First-principles data

We ran PBE+D3(BJ) on a 2D slab of rhombohedral ordered InSe0.5S0.5 (No. 160) (3-layer slab) and found that its average nearest-neighbor distance is 2.593 angstrom, its thickness between the outermost atoms is 21.63 angstrom and its mean interlayer distance is 8.181 angstrom.

We ran DFT (LDA) on hexagonal ScInO3 (No. 194) (remark: doubtful: it includes the strain energy of another functional's geometry) and found that its heat of formation is -2.78 eV per atom.